Computed values

## alpha-quartz silicon dioxide, B_Si–P_Si complex, charge +1, spin 1/2, about C1 symmetry, nucleus: O with 2 Si at 1.61 to 1.62 Å, 4.47 Å from the atom with the most spin
DD-PBE0 on HSE06 geometries results
¹⁷O hyperfine coupling (Axx + Ayy + Azz)/3: -4.96 MHz
¹⁷O dipolar hyperfine coupling T (A∥ = a_iso + 2T): -3.04 MHz
¹⁷O NQCC: -5.58 MHz
atomic spin population (Voronoi partitioning): 0.015 electrons

## InGaZnO4 (IGZO) (P2/m, monoclinic), Fe_Ga, Ga and Zn ordered in rows, charge +1, spin 2, about Cs symmetry, nucleus: O with 1 Fe at 1.89 Å, 1 Ga at 1.92 Å and 1 Zn at 2.02 Å, 1.89 Å from the atom with the most spin, mean of 2 alike
DD-PBE0 on HSE06 geometries results
¹⁷O hyperfine coupling (Axx + Ayy + Azz)/3: -13.3 MHz
¹⁷O dipolar hyperfine coupling T (A∥ = a_iso + 2T): -1.69 MHz
¹⁷O NQCC: 5.09 MHz
atomic spin population (Voronoi partitioning): 0.130 electrons

## m-hafnia, B_i, charge -2, spin 1/2, about C1 symmetry, nucleus: O with 1 B at 1.48 Å and 3 Hf at 2.08 to 2.24 Å, 1.48 Å from the atom with the most spin
PBEsol on HSE06 geometries results
remark: this charge is never the stable one
¹⁷O hyperfine coupling (Axx + Ayy + Azz)/3: -5.22 MHz
¹⁷O dipolar hyperfine coupling T (A∥ = a_iso + 2T): -12.8 MHz
¹⁷O NQCC: -1.67 MHz
atomic spin population (Voronoi partitioning): 0.083 electrons

## HfZrO4 (HZO) (Pc, monoclinic), Cu_Hf, polar orthorhombic phase, Hf and Zr in alternate (001) planes, charge -2, spin 1/2, about C1 symmetry, nucleus: O with 1 Hf at 2.11 Å, 2 Zr at 2.12 to 2.21 Å and 1 Cu at 2.19 Å, 2.19 Å from the atom with the most spin
HSE06 hybrid DFT results
¹⁷O hyperfine coupling (Axx + Ayy + Azz)/3: -25.5 MHz
¹⁷O dipolar hyperfine coupling T (A∥ = a_iso + 2T): -7.99 MHz
¹⁷O NQCC: -0.70 MHz
asymmetry parameter η: 0.66
atomic spin population (Voronoi partitioning): 0.043 electrons
atomic s spin population ρs (PAW sphere): 0.003 electrons